First-principles data

Q: What does MS-B86bl give for the (010) surface of Ti3B4 (Immm) (6.5 Å film)?
A: The density of states within about 0.2 eV of the Fermi energy is 0.658 states/eV per atom.

Task: estimate the rev-vdW-DF2 result for the (100) surface of MgAuZn2 (I-4m2) (10.1 Å film).
Answer: density of states within about 0.2 eV of the Fermi energy 0.339 states/eV per atom

Task: estimate the r²SCAN+SOC result for the (10-10) surface of Ca3AuIn3Ge2 (P-62m) (12.7 Å film).
Answer: density of states within about 0.2 eV of the Fermi energy 0.322 states/eV per atom

Q: What does r2SCAN give for a (1 0 1)-oriented surface of tetragonal Ru-Cu-Al compound RuCuAl$_{4}$ (P4/mmm) (10.0 Å film) (remark: doubtful: the k-mesh, or the interpolation on it, may be too coarse)?
A: The density of states within about 0.2 eV of the Fermi energy is 0.464 states/eV per atom.

Q: What does r²SCAN+SOC give for a (11-20)-oriented surface of hexagonal ordered Ta$_{0.5}$Nb$_{1.5}$CN (P-6m2) (4.5 Å film)?
A: The density of states within about 0.2 eV of the Fermi energy is 0.658 states/eV per atom.

Task: estimate the HLE17 result for the (110) surface of Ti3Cu2Al4 (C2/m) (11.2 Å film).
Answer: density of states within about 0.2 eV of the Fermi energy 0.791 states/eV per atom

Task: estimate the HSE06 result for the (101) surface of HfPd4Zn5 (P4/mmm) (12.1 Å film).
Answer: density of states within about 0.2 eV of the Fermi energy 0.313 states/eV per atom

Task: estimate the PBEsol result for a (1 0 0)-oriented surface of tetragonal NbMn$_{4}$P$_{2}$ (niobium manganese phosphide) (P4$_{2}$/mnm) (13.4 Å film) (remark: doubtful).
Answer: density of states within about 0.2 eV of the Fermi energy 0.866 states/eV per atom, near-E$_{F}$ spin polarization -4.91 % and largest local spin magnetic moment μ$_{spin}$ 3.162 μB

Q: What does MS-PBEl give for a 2D sheet of orthorhombic MoNbSe$_{3}$Te (Pmn2$_{1}$) (2 layers)?
A: The density of states within about 0.2 eV of the Fermi energy is 0.794 states/eV per atom.

Q: What does HSE06 give for a (1 1 0)-oriented surface of monoclinic Sc-Ag-Ga compound Sc$_{3}$Ag$_{2}$Ga$_{4}$ (C2/m) (11.8 Å film)?
A: The density of states within about 0.2 eV of the Fermi energy is 0.294 states/eV per atom.

Q: What does r2SCAN give for a (11-20)-oriented surface of rhombohedral CoPtGe$_{4}$ (cobalt platinum germanide) (R-3m) (6.1 Å film)?
A: The density of states within about 0.2 eV of the Fermi energy is 0.564 states/eV per atom.

Task: estimate the r²SCAN+SOC result for a (0001)-oriented surface of rhombohedral Ti-Mo compound Ti$_{3}$Mo$_{2}$ (R-3m) (4.6 Å film).
Answer: density of states within about 0.2 eV of the Fermi energy 1.470 states/eV per atom

Q: What does HSE06 give for a (1 0 0)-oriented surface of tetragonal Nb$_{4}$SiBi$_{2}$ (I4/mcm) (10.5 Å film)?
A: The density of states within about 0.2 eV of the Fermi energy is 0.567 states/eV per atom.

Task: estimate the mTASK result for Mg4IrRhGe2 (P-6m2).
Answer: density of states within about 0.2 eV of the Fermi energy 0.251 states/eV per atom

Task: estimate the rev-vdW-DF2 result for a (1 1 0)-oriented surface of tetragonal TiHfNbC$_{3}$ (titanium hafnium niobium carbide) (I4mm) (8.9 Å film).
Answer: density of states within about 0.2 eV of the Fermi energy 0.239 states/eV per atom

Task: estimate the HSE06 result for a (0 1 0)-oriented surface of monoclinic Y$_{6}$GaTe$_{5}$ (yttrium gallium telluride) (C2/m) (6.4 Å film).
Answer: density of states within about 0.2 eV of the Fermi energy 0.430 states/eV per atom

Task: estimate the HSE06 result for a thin film exposing the (110) face of Sc-Ru-Co compound Sc$_{3}$Ru$_{2}$Co (about 9 Å thick ({110} on the underlying cubic axes), with Ni for the outermost Co).
Answer: density of states within about 0.2 eV of the Fermi energy 0.648 states/eV per atom

Task: estimate the BEEF-vdW result for hexagonal ZrCrAlC (zirconium chromium aluminum carbide) (P-6m2).
Answer: density of states within about 0.2 eV of the Fermi energy 0.672 states/eV per atom, near-E$_{F}$ spin polarization 36.50 % and largest local spin magnetic moment μ$_{spin}$ 1.530 μB

Q: What does PBEsol give for a (0 1 0)-oriented surface of orthorhombic Sr$_{3}$Al$_{2}$Ge$_{2}$ (strontium aluminum germanide) (Immm) (7.2 Å film)?
A: The density of states within about 0.2 eV of the Fermi energy is 0.620 states/eV per atom.

Task: estimate the BEEF-vdW result for a (11-20)-oriented surface of rhombohedral Sr-Cu compound SrCu (R-3m) (6.4 Å film).
Answer: density of states within about 0.2 eV of the Fermi energy 0.631 states/eV per atom

Q: What does r2SCAN give for a (1 1 0)-oriented surface of orthorhombic Pd-Sn compound Pd$_{5}$Sn (Cmme) (4.5 Å film)?
A: The density of states within about 0.2 eV of the Fermi energy is 0.907 states/eV per atom.

Q: What does r2SCAN give for a (1 1 0)-oriented surface of tetragonal Ca-Mg-La-Ag compound CaMgLaAg (P4mm) (10.6 Å film)?
A: The density of states within about 0.2 eV of the Fermi energy is 0.869 states/eV per atom.

Q: What does r2SCAN give for a (1 1 0)-oriented surface of C54 TiGe$_{2}$ (8.6 Å film)?
A: The density of states within about 0.2 eV of the Fermi energy is 0.491 states/eV per atom.

Task: estimate the WC result for a (0 1 0)-oriented surface of orthorhombic Fe-Co-Al compound FeCo$_{5}$Al$_{6}$ (Cmmm) (18.0 Å film).
Answer: density of states within about 0.2 eV of the Fermi energy 0.609 states/eV per atom

Task: estimate the r2SCAN result for a (1 0 0)-oriented surface of tetragonal Ti-Nb-Al compound Ti$_{2}$NbAl$_{5}$ (I4/mmm) (3.9 Å film).
Answer: density of states within about 0.2 eV of the Fermi energy 1.118 states/eV per atom

Q: What does PBEsol give for rhombohedral Mg$_{2}$YCu$_{2}$Ge$_{2}$ (magnesium yttrium copper germanide) (R-3m)?
A: The density of states within about 0.2 eV of the Fermi energy is 0.219 states/eV per atom, the shear modulus (VRH average) is 56.66 GPa, the Young's modulus (Voigt–Reuss–Hill average) is 137.0 GPa, the elastic modulus C$_{11}$ is 186.3 GPa, the elastic modulus C$_{12}$ is 58.24 GPa and the elastic modulus C$_{13}$ is 34.61 GPa.

Task: estimate the AM05 result for ScVO3 (R-3).
Answer: density of states within about 0.2 eV of the Fermi energy 0.597 states/eV per atom, near-E$_{F}$ spin polarization 100 % and largest local spin magnetic moment μ$_{spin}$ 1.766 μB

Q: What does HSE06 give for a (10-10)-oriented surface of hexagonal Ca-Pt-In compound Ca$_{3}$Pt$_{2}$In$_{3}$ (P-62m) (6.4 Å film) (remark: doubtful)?
A: The density of states within about 0.2 eV of the Fermi energy is 0.610 states/eV per atom.

Task: estimate the mBEEF result for a (1 0 0)-oriented surface of tetragonal LaCuAlSi$_{2}$ (lanthanum copper aluminum silicide) (I-4m2) (8.1 Å film) (remark: doubtful).
Answer: density of states within about 0.2 eV of the Fermi energy 0.304 states/eV per atom

Q: What does optPBE-vdW give for tetragonal In-Sn compound In$_{3}$Sn (I4/mmm)?
A: The density of states within about 0.2 eV of the Fermi energy is 0.469 states/eV per atom and the ⟨v$_{F}$⟩ is 12.62 10⁵ m/s.

Q: What does HISS give for trigonal Ni-Au-Ag-In compound NiAuAgIn$_{2}$ (P3m1)?
A: The density of states within about 0.2 eV of the Fermi energy is 0.346 states/eV per atom.

Q: What does PBEsol give for a (1 0 0)-oriented surface of tetragonal Zr-Ag compound ZrAg$_{2}$ (I4/mmm) (8.8 Å film)?
A: The density of states within about 0.2 eV of the Fermi energy is 0.759 states/eV per atom.